DFT results

[r²SCAN+U, with HSE06's ε∞] ordered W0.5Mo0.5O2 in Cmmm: max. Gamma-point phonon frequency (incl. LO/TO splitting) = 772 cm^-1, maximum principal refractive index n_max = 3.05
[r²SCAN, from the optical spectrum] CdI2-type zirconium ditelluride: free-carrier plasma frequency ωp = 2.26 eV
[r²SCAN] Zr3ON in R-3: total magnetic moment per atom = 0.0 μ_B/atom
[r²SCAN] Nb2Ba4O9 in P-3c1: εs = 22
[r²SCAN] SbP3O9 in Cc: calculated energy band gap = 5.2 eV
[r²SCAN, with independent particles] BiZrSc in I4/mmm: thin-film extinction coefficient (k) at λ = 248 nm = 2.55, thin-film refractive index (n) at λ = 248 nm = 2.24
[r²SCAN] FeMnAs in P-62m (remark: the magnetic order is undecided): maximum atomic magnetic moment μ_max = 3.75 μ_B, saturation magnetization = 0.00 T, magnitude of the spin polarization at the Fermi level = 0.00 %, energy of the lowest non-ferromagnetic order relative to the ferromagnetic state = -5 meV per magnetic atom [experiment: FeMnAs (P4/nmm): ordered moment 3.6 μB (for Mn, neutron diffraction)]
[r²SCAN+rVV10] (110) Bi2CrTi4 surface in I4/mcm: γ_surf = 1.2 J/m²